DFT results

compound; symmetry; system; functional; remark; result; observed
C12H10Br2ZnN2O4; P-1; -; vdW-DF3-opt1; -; harmonic average of the effective mass of holes over crystal directions 0.991 m_0; -
Cu4InGaAl2S8; Amm2; +2% uniaxial strain along [100], other dimensions held; r2SCAN; -; "harmonic average of the effective mass of holes over crystal directions 0.610 m_0; strain energy Es 3.161 meV/atom; uniaxial stress (+ tensile, − compressive) 2.818 GPa"; -
CuGaSi2O6; R3; -2% biaxial strain in the (0001) plane; rSCAN; doubtful; harmonic average of the effective mass of holes over crystal directions 5.695 m_0; -
C10H22; P-1; -; HSE06+D3(BJ); doubtful; harmonic average of the effective mass of holes over crystal directions 1.864 m_0; -
CuC2N3; Cmcm; +1.2% shear strain between [001] and [100]; HSE06+D3(BJ); doubtful; harmonic average of the effective mass of holes over crystal directions 1.050 m_0; -
fcc Ar; Fm-3m; at 3 GPa; SCAN; doubtful; harmonic average of the effective mass of holes over crystal directions 1.831 m_0; -
SrCa5Te6; C2/m; -; MS1; -; harmonic average of the effective mass of holes over crystal directions 0.368 m_0; -
C13H10N4Se5; C2; -; r²SCAN+D3(BJ); doubtful; harmonic average of the effective mass of holes over crystal directions 1.199 m_0; -
C4H8N2O4; C2/m; -; HSE06+D3; doubtful; harmonic average of the effective mass of holes over crystal directions 5.856 m_0; -
2H-ZnSe; -; [11-20] axis strained by +3%, remaining dimensions unchanged; GLLB-SC; -; harmonic average of the effective mass of holes over crystal directions 0.285 m_0; unstrained ZnSe (zincblende, F-43m): hole mass = 0.6 m_e (300 K)
Cs2SnCl4I2; I4/mmm; -; PBEsol; -; "harmonic average of the effective mass of holes over crystal directions 1.049 m_0; G_VRH 5.31 GPa; Hill-averaged Young's modulus 13.75 GPa; elastic stiffness c11 20.53 GPa; elastic stiffness c12 7.29 GPa"; -
SnSc6Te10; R-3m; -; r²SCAN+D3(BJ); -; harmonic average of the effective mass of holes over crystal directions 0.652 m_0; -
CO2; Pa-3; -; TASK; doubtful; harmonic average of the effective mass of holes over crystal directions 6.121 m_0; -
Pb4S2SeTe; I-42m; -; MS0; doubtful; harmonic average of the effective mass of holes over crystal directions 0.569 m_0; -
brannerite-type ZnV2O6; -; under uniaxial strain of -1% in the [001] direction; r2SCAN; -; "harmonic average of the effective mass of holes over crystal directions 1.251 m_0; strain energy Es 0.515 meV/atom; uniaxial stress (+ tensile, − compressive) -1.160 GPa"; -
TiMnRhGe; F-43m; -; MS2; -; harmonic average of the effective mass of holes over crystal directions 0.400 m_0; -